First-principles data

r2SCAN+rVV10 predicts that the reaction [C6H13BO2]* + Ru(tmm)(CO)3 → [C6H13BO2]Ru(tmm)(CO)2* + CO (Ru(tmm)(CO)3 = tricarbonyl(trimethylenemethane)ruthenium) at a full inhibitor layer of pinacolborane (bound by HBpin → HBpin*; 2.2 per nm²) on TiN(100) (clean surface) (1.78 nm² cell) (remark: not checked against measurements; a structure isn't fully relaxed; from a constrained structure, not a true saddle; other bonds change too) has an ETS relative to the separated reactants of 3.50 eV and an activation energy from the adsorbed state of 3.91 eV.